First-principles data

Q: What does GW (G0W0@PBE) give for In2GaP2As (P3m1)?
A: The theoretical bandgap is 0.80 eV.

Task: estimate the DFT-PBE result for the hafnium niobium oxide Hf3NbO8 (No. 115) ((001) biaxial strain, ε_∥ = +2%, ε_⊥ = 0).
Answer: theoretical bandgap 0.00 eV

Q: What does HSE06@PBE give for orthorhombic PbCl2 ((010) plane strained biaxially by +1.2%)?
A: The theoretical bandgap is 4.77 eV.
Experiment gives unstrained PbCl2 (orthorhombic, Pnma) a band gap of 4.86 eV (5 K, from n=1 and n=2 excitons, assumed hydrogenic, exciton series).

Task: estimate the HSE06@PBE result for ordered Sn0.5Ge0.5Se0.5Te0.5 (No. 31).
Answer: theoretical bandgap 0.57 eV